First-principles data

| Compound | Space group | System | Theory | Remark | Result |
|---|---|---|---|---|---|
| MgIr2In | No. 225 | (110) surface plane, 6.7 Å thick film | optB88-vdW | doubtful: it includes the strain energy of another functional's geometry | surface energy σ 1.90 J/m^2 |
| BeAg2SiS4 | No. 82 | germanium atom occupying a silicon lattice site (Ge_Si), sublattice concentration 1/5 | HSE06 | - | computed largest energy gap near the Fermi level 3.170 eV; computed E_gap (HOMO-LUMO) 3.170 eV |
| MgHfTi2O7 | C2 | neutral Ti vacancy, 33-atom cell | r²SCAN | - | net μ_spin per cell 4 μ_B; largest single-site spin moment (m_max) 0.998 μ_B |
| Ca3ZnAl3Ge2 | P31m | Cu substituting for Ge, 1 in 6 | r²SCAN | - | unit-cell edge length a 7.044 Å; c 4.335 Å; average distance from the dopant site to its 9 nearest neighbors 2.903 Å; relative change in mean atomic volume -0.486 % |
| Mg3S2Se | Immm | (010) surface, 7.9 Å film | PBEsol | - | surface energy σ 0.47 J/m^2 |
| ordered CdS0.6Te0.4 | No. 44 | - | PBEsol | - | elastic-constant Debye temperature TD 190.1 K |
| Cd3SSeTe | No. 44 | - | PBEsol | - | volume per atom 28.9 Å3/atom |
| Ba2TiMoO6 | No. 139 | chlorine atom occupying an oxygen lattice site (Cl_O), sublattice concentration 1/18 | r²SCAN | - | density of states N(E) averaged over approximately EF ± 0.4 eV 0.395 states/eV per atom |